{"compound": "NaRb2TlF6", "space_group": "R-3", "method": "TM", "atomic volume [Å3/atom]": 17}
{"compound": "RbCu3S2", "space_group": "C2/m", "method": "r²SCAN+rVV10", "atomic volume [Å3/atom]": 18}
{"compound": "Cd2Hg3Te5", "space_group": "R3m", "method": "HISS", "atomic volume [Å3/atom]": 35}
{"compound": "HfTiZnIn", "space_group": "P4mm", "system": "+2.4% biaxial strain in the (001) plane", "method": "PET-OMAD-S (machine-learned potential)", "atomic volume [Å3/atom]": 18}
{"compound": "BaSrAgBi", "space_group": "F-43m", "system": "+4.5% biaxial strain parallel to (111)", "method": "HISS", "atomic volume [Å3/atom]": 38}
{"compound": "Sr3FeCu2O6", "space_group": "C2/m", "method": "DFT-PBEsol", "atomic volume [Å3/atom]": 13}
{"compound": "AgSb2", "space_group": "P-3m1", "method": "OFR2", "atomic volume [Å3/atom]": 25}
{"compound": "MgLi2SiSSe3", "space_group": "Cm", "method": "DFT-PBEsol", "atomic volume [Å3/atom]": 22}